Relaxed structures from a DFT study of W substituting for Al at the coincidence interface of Al3Sc(111) with Ru(0001)

They can include metastable forms and reference structures, such as a clean host or a free molecule. Learned potentials proposed many of the starting structures, and made any amorphous part.

A slab (Al53Ru52Sc18W), relaxed in r2SCAN with the first 25 atoms held:
124
Lattice="8.6688 5.0049 0 -8.6688 5.0049 0 0 0 33.41" pbc="T T F"
Ru -1.451 5.388 12.631
Ru 0.715 7.212 12.631
Ru -1.948 8.176 12.631
Ru -0.724 2.643 12.686
Ru -3.372 3.462 12.69
Ru 3.98 3.913 12.686
Ru -5.941 4.21 12.686
Ru 1.166 4.573 12.726
Ru 6.014 5.797 12.69
Ru -3.962 6.317 12.726
Ru 3.343 6.512 12.69
Ru 0.112 9.886 12.726
Ru 1.995 1.92 12.762
Al 3.46 2.649 14.802
Al -2.259 2.723 14.794
Al 0.631 2.825 14.802
Al 4.817 5.203 14.794
Al -6.775 5.292 14.802
Al 3.427 7.845 14.794
Al -0.731 5.261 14.937
Al -2.418 7.616 14.937
Al 0.465 7.899 14.937
Sc -3.725 5.145 14.993
Sc 7.647 5.262 14.993
Sc 2.063 5.365 14.993
Ru -1.111 1.146 6.502
Ru 3.547 2.308 6.501
Ru 0.882 3.063 6.5
Ru -1.789 3.835 6.504
Ru 5.547 4.231 6.503
Ru -4.45 4.615 6.503
Ru 2.884 4.991 6.503
Ru -7.11 5.382 6.5
Ru 0.206 5.763 6.499
Ru -2.447 6.547 6.5
Ru 4.885 6.921 6.504
Ru 2.226 7.691 6.504
Ru -0.44 8.453 6.499
Ru 1.996 1.917 8.514
Ru -0.673 2.674 8.517
Ru -3.346 3.463 8.523
Ru 3.986 3.849 8.518
Ru -5.994 4.233 8.517
Ru 1.317 4.597 8.514
Ru -1.354 5.377 8.507
Ru 6.005 5.769 8.523
Ru -4.012 6.169 8.516
Ru 3.328 6.527 8.523
Ru 0.674 7.295 8.507
Ru -2.001 8.094 8.507
Ru 0.013 9.999 8.514
Ru -1.085 1.122 10.612
Ru 3.532 2.323 10.616
Ru 0.874 3.05 10.615
Ru -1.798 3.832 10.608
Ru 5.548 4.246 10.609
Ru -4.445 4.656 10.613
Ru 2.841 4.984 10.613
Ru -7.094 5.389 10.616
Ru 0.193 5.745 10.581
Ru -2.46 6.573 10.581
Ru 4.883 6.925 10.595
Ru 2.233 7.689 10.608
Ru -0.419 8.455 10.58
Al 0.547 1.097 17.282
Al -3.782 3.57 17.308
Sc -0.885 3.572 17.302
Al 1.995 3.585 17.281
Sc 4.857 3.59 17.295
Al -5.24 6.094 17.281
Al -2.324 6.083 17.319
Al 0.544 6.118 17.317
Al 3.449 6.114 17.31
Al 6.302 6.101 17.307
Al -0.92 8.584 17.321
Sc 1.998 8.619 17.295
Sc 1.987 1.925 19.647
Al -0.902 1.926 19.671
Al -5.24 4.429 19.665
Al -2.335 4.421 19.679
Al 0.545 4.429 19.669
Al 3.435 4.424 19.671
Al 6.312 4.422 19.682
Al -3.793 6.929 19.662
Sc -0.904 6.93 19.673
Al 1.988 6.944 19.682
Sc 4.875 6.932 19.663
Al 0.544 9.435 19.669
Al -2.359 2.759 22.042
Al 0.538 2.764 22.023
Al 3.428 2.765 22.035
Al -6.687 5.263 22.035
Sc -3.802 5.269 22.025
Al -0.907 5.274 22.043
Sc 1.992 5.27 22.038
Al 4.876 5.256 22.042
Sc 7.763 5.256 22.04
Al -2.349 7.761 22.043
Al 0.548 7.767 22.04
Al 3.435 7.77 22.042
Al 0.518 1.06 24.439
Sc -0.898 3.591 24.373
Al 2.003 3.632 24.438
Sc 4.871 3.584 24.39
Al -5.218 6.085 24.412
Al 0.588 6.088 24.428
Al 3.435 6.101 24.432
Al 6.35 6.062 24.428
Al -0.906 8.599 24.434
Sc 1.994 8.61 24.39
Al -3.751 3.648 24.479
Al -2.37 6.033 24.479
Sc 2.01 1.911 26.714
W -2.282 4.391 26.683
Al -5.068 4.45 26.813
Al -3.725 6.778 26.816
Sc -0.888 6.905 26.761
Sc 4.905 6.933 26.76
Al -0.911 1.964 26.87
Al 0.507 4.416 26.874
Al 3.379 4.43 26.869
Al 6.358 4.418 26.86
Al 2.013 6.902 26.856
Al 0.513 9.477 26.87
